Calculated properties

| Compound | Symmetry | Functional | Remark | Result |
|---|---|---|---|---|
| hexagonal MoC | P-6m2 | PBEsol on r2SCAN geometries | - | E_form (against diamond) -0.23 eV per atom |
| Ni5P2 | P63cm | r2SCAN+rVV10//rev-vdW-DF2 | not checked against measurements; has imaginary modes | E_form (from solid Ni and black phosphorus) -0.47 eV per atom |